Calculated properties

* Zn3Pd2Ca [P6/mmm, hexagonal]: r2SCAN meta-GGA shear modulus 40 GPa, Young's modulus 107 GPa